Simulation summary

crystal	functional	Hirshfeld charge on the Ru in the product [e]	Hirshfeld charge on the Si in the product [e]
gas-phase insertion Ru(CH3)Cp(CO)2 + SiCl2 → Ru(SiCl2CH3)Cp(CO)2	ωB97X-D3(BJ)	0.25	0.20